r²SCAN predicts that an added oxygen atom in amorphous Mo$_{36}$Si$_{18}$N$_{46}$ (mean over sampled cells, zero-point vibrations neglected) (remark: not checked against measurements; the glass itself settled at a saddle, which makes this unsure; a most stable site has a host atom moved to another place, and a lower one may have been missed; for H in metallic glasses such barriers are mostly above the measured ones; a learned potential made the glass) has an activation energy of diffusion of 3.09 eV. rev-vdW-DF2 gives the band of the bend of SiH bonded to three Ge (2 modes per cell) at the reacting site before the step Si-H* + Hf(NEtMe)4 → Si-Hf(NEtMe)3* + HNEtMe on Si$_{0.5}$Ge$_{0.5}$(100)-(2×1):H (one H bonded to each dimer atom) (cell area 1.2 nm²) (remark: one random arrangement of the alloy) a harmonic wavenumber (intensity-weighted mean) of 577 cm-1. DD-PBE0 on HSE06 geometries predicts that the $\mathrm{Sn_{Si}}$-$\mathrm{Se_{Si}}$ associate in diamond cubic Si (charge +1, spin 1/2, about C3v symmetry, nucleus: Si with 4 Si at 2.35 to 2.36 Å, 8.15 Å from the atom with the most spin, mean of 3 alike) (remark: probably depends on the cell's size) has a net spin on the atom (in its Voronoi cell) of 0.003 electrons. r²SCAN+rVV10 predicts that the reaction In-O-H* + SiMe3(NMe2) → In-O-SiMe3* + HNMe2 (next cycle's ligand exchange; following O-H* + InMe3 → O-InMe2* + CH4 and then O-InMe2* + H2O → O-InMe(OH)* + CH4 and then O-InMe(OH)* + H2O → O-In(OH)2* + CH4; the grafted In is bonded to one O and one OH of the surface) on hydroxylated α-cristobalite SiO$_2$(101) (single silanols, 4.9 OH/nm²) (1.63 nm² supercell) (remark: the starting surface has a lower form) has a change in the cell's outward dipole (after the step, with any gaseous product gone, from the surface before the step) of 0.11 e Å. r²SCAN+rVV10 gives trisilylamine adsorbed on bare β-Si3N4(0001) (coverage 0.67 × 10¹⁴ cm⁻², molecular state) (remark: the surface is metastable, as it has a lower form; at best metastable, as a reacted form is lower in r2SCAN+rVV10) a shortest bond from adsorbate H to surface Si of 1.65 Å and a largest change in Si-H bond length on adsorption of 0.055 Å. optB88-vdW//rev-vdW-DF2 gives dissociation of adsorbed CH$_3$CCHCCH into CH$_2$CCHCCH* and H* on Al-terminated NiAl(100) (remark: the same calculation in rev-vdW-DF2 missed its lab check) an activation barrier from the adsorbed reactant of 0.90 eV. binary-encounter-Bethe (BEB) theory on G0W0 levels//ωB97X-D3(BJ) predicts that gaseous Bi(SH)2 (name: bis(sulfanyl)bismuth) (remark: this method missed its lab check) has a peak total electron-impact ionization cross section of 14.3 Å². LAK on r²SCAN geometries predicts that an O atom (bonded to 1 In and 2 Ga; 2.56 Å from the defect) at an O vacancy (charge +2; the missing O was bonded to 4 In; nearest metals In at 2.3 Å, In at 2.4 Å, In at 2.5 Å, In at 2.6 Å and Ga at 3.5 Å) in amorphous In-Ga-Zn-O (In:Ga:Zn = 3:1:2) (remark: such values missed their lab check; a learned potential made the glass) has a quadrupole coupling C_Q of ¹⁷O of 5.48 MHz. PBEsol on r²SCAN geometries gives Ca diffusing by the vacancy mechanism in TaN (#187) (substitutional on the Ta site, paired with V_Ta) (remark: not checked against measurements; a structure wasn't relaxed in its final electronic state; activation energies built on it missed their lab check) a migration barrier (within the (001) plane) of 3.86 eV, a upper bound on the migration barrier (in all three dimensions) of 4.17 eV and a top of the highest hop in which the guest moves (above the lowest guest-vacancy pair) of 1.10 eV. HSE06 ΔSCF on r²SCAN geometries predicts that an O atom (of a hydroxyl; neighbours Ga at 1.86 Å (which has 4 O), Ga at 1.91 Å (5 O); H at 0.991 Å; 0.99 Å from the defect) at interstitial H (charge -1; as a hydroxyl; nearest metals Ga at 2.5 Å, Ga at 2.5 Å, Ga at 2.7 Å, Ga at 3.2 Å and Ga at 3.2 Å) in non-crystalline Ga$_2$O$_3$ (remark: a learned potential made the glass; metals trap two of the electrons; without the cell's charged background, about 0.2 eV higher per unit of positive charge) has a core-level O 1s binding-energy shift (relative to its element's mean in the defect-free film) of 0.40 eV. PBE0-D3(BJ)/SMD//B3LYP-D4 gives H$_2$O$_2$-mediated oxidation of the SiGeSn model compound Si(SiH$_3$)(SnH$_3$)(OH)–H at the Si–H bond in water (3 additional explicit water molecules, 1 M etchant, single-step oxidation) (remark: this method missed its lab check; a lower path may exist) a Gibbs energy barrier at 25 °C (largest rise from the reactants or any minimum reached first) of 124.9 kJ/mol and a log10 of the Eyring rate per bond in s⁻¹ (25 °C, 1 mol/L of etchant) of -9.1. ωB97X-D3(BJ) predicts that the gas-phase abstraction SiH(N(CH3)2)3 + CH3 → Si(N(CH3)2)3 + CH4 has a reaction entropy at 298 K and 1 bar of 11.2 J/(mol K) and a zero-point contribution to the reaction enthalpy of 14.3 kJ/mol. r²SCAN+rVV10 predicts that initially bare HfN(100), after adsorbing 9.8 F per nm² (0.81 nm² cell) (remark: a rebuilt layer, which a real surface needn't reach; r2SCAN+rVV10's magnetism here may be an artefact) has a mean Bader charge before the modification (surface Hf bonded to 1 F of the added atoms) of 2.04 e, a mean Bader charge after the modification (surface Hf bonded to 1 F of the added atoms) of 2.42 e, a mean length of the intact back bonds to N before the modification (surface Hf bonded to 1 F of the added atoms) of 2.238 Å and a mean length of the intact back bonds to N after the modification (surface Hf bonded to 1 F of the added atoms) of 2.258 Å. DD-PBE0 on HSE06 geometries predicts that the point defect $\mathrm{Ir_{i}}$ in ZB GaAs (charge +2, spin 1/2, about Cs symmetry, nucleus: Ga with 4 As at 2.46 to 2.47 Å, 4.14 Å from the atom with the most spin) has a net spin on the atom (in its Voronoi cell) of 0.020 electrons. LC-ωPBE-D3(BJ)/SMD//B3LYP-D4 predicts that aqueous Ge–Ge hydrolysis of the germanium model cluster Ge(OH)F$_2$–GeH$_3$ (extra explicit H2O: 3, medium: pure water, mechanism: associative) (remark: this method missed its lab check; the change with temperature is unreliable; ωB97M-V's barriers for Ge and SiGe are far above those from measured etch rates) has a log10 of the Eyring rate per bond in s⁻¹ (80 °C, in pure water) of -16.7 and a log10 of the Eyring rate per bond in s⁻¹ (160 °C, in pure water) of -12.9. r²SCAN+rVV10//rev-vdW-DF2 predicts that the reaction Ru(dmpd)2* → Ru(dmpd)* + dmpd* on Ru(0001) precovered with 1.3 dmpd per nm² (1.59 nm² cell, dmpd: 2,4-dimethylpentadienyl) (remark: the same calculation in rev-vdW-DF2 missed its lab check on clean surfaces' barriers; the clean surface's value is doubtful; the clean surface was searched harder than the layer; the saddle is mainly another motion than the bond's breaking; it binds differently on the clean surface) has an energy of the transition state less that on the clean surface, both relative to the gas of 1.44 eV.